Computed values

MgCaO2 [#166], (10-10)-oriented surface, film thickness 3.7 Å / PBE (remark: doubtful: it includes the strain energy of another functional's geometry) / surface energy 1.50 J/m^2
Ta2O5 [#65], (010)-oriented surface, film thickness 13.0 Å / PBE (remark: doubtful: it includes the strain energy of another functional's geometry) / surface energy 0.55 J/m^2
ordered PbTe0.5S0.5 [#166], (11-20)-oriented surface, film thickness 8.7 Å / WC (remark: doubtful: it includes the strain energy of another functional's geometry) / surface energy 0.33 J/m^2
ordered Cd0.5Hg0.5Se [#156], (11-20)-oriented surface, film thickness 4.4 Å / r2SCAN (remark: doubtful: it includes the strain energy of another functional's geometry) / surface energy 0.21 J/m^2
CuPt-ordered InP0.5As0.5, (11-20)-oriented surface, film thickness 8.4 Å / PET-MAD-S 1.6 (machine-learned potential) / surface energy 0.63 J/m^2
β-WP2, (010)-oriented surface, film thickness 11.1 Å / PW91 (remark: doubtful: it includes the strain energy of another functional's geometry) / surface energy 1.41 J/m^2
ordered Ta0.25Nb0.75N [#187], (11-20)-oriented surface, film thickness 5.9 Å / PBE (remark: doubtful: it includes the strain energy of another functional's geometry) / surface energy 2.65 J/m^2
orthorhombic NiGe [#62], (010)-oriented surface, film thickness 6.9 Å / SevenNet-l3i5 (machine-learned potential) / surface energy 1.22 J/m^2
Ag [Fm-3m], (110) surface, 7.1 Å film / LDA / surface energy 1.37 J/m^2; vs experiment: Ag (Fm-3m): mean surface energy = 1.1 J/m²
MnFeCo [#42], (100)-oriented surface, film thickness 5.5 Å / PBE (remark: doubtful: it includes the strain energy of another functional's geometry) / surface energy 2.42 J/m^2
Fe3Ni [#65], (010)-oriented surface, film thickness 3.9 Å / PBEsol / surface energy 2.60 J/m^2
anti-CdI2-type Ti2O [#164], (11-20)-oriented surface, film thickness 7.4 Å / SevenNet-0 (machine-learned potential) / surface energy 1.60 J/m^2
B1 MgO, (001)-oriented surface, film thickness 8.5 Å / PW91 (remark: doubtful: it includes the strain energy of another functional's geometry) / surface energy 0.90 J/m^2; vs experiment: surface energy = 1.2 J/m² ((001) face, extrapolated to 0 K, cleavage or contact angle)
PbSb2O6-type CaSb2O6 [#162], (11-20)-oriented surface, film thickness 10.6 Å / MACE-MPA-0 (machine-learned potential) / surface energy 1.26 J/m^2
InAlN2 [Pna21], (100) surface, 8.6 Å film / PBEsol / surface energy 1.75 J/m^2
CaCdS2O8 [Amm2], (010) surface, 6.9 Å film / PBEsol / surface energy 0.23 J/m^2
In3GaTe4 [I-42m], (100) surface, 4.1 Å film / LDA / surface energy 0.33 J/m^2
MgMnMo2N4 [P-3m1], (11-20) surface, 4.3 Å film / PBEsol / surface energy 2.98 J/m^2
Ta2MoCN2 [#38], (010)-oriented surface, film thickness 13.6 Å / r2SCAN / surface energy 3.54 J/m^2
PdNi5 [#10], (001)-oriented surface, film thickness 12.2 Å / vdW-DF-cx (remark: doubtful: it includes the strain energy of another functional's geometry) / surface energy 2.76 J/m^2
Cd3S2Se [#44], (010)-oriented surface, film thickness 12.6 Å / Stillinger-Weber (force field) / surface energy 0.90 J/m^2
WGeSi [#107], (110)-oriented surface, film thickness 11.5 Å / rev-vdW-DF2 (remark: doubtful: it includes the strain energy of another functional's geometry) / surface energy 2.19 J/m^2
NiAs-type CrTe [#194], (10-10)-oriented surface, film thickness 14.3 Å / CHGNet 0.3.0 (machine-learned potential) / surface energy 0.15 J/m^2
HfZr2N3 [#12], (010)-oriented surface, film thickness 14.4 Å / PBEsol / surface energy 2.98 J/m^2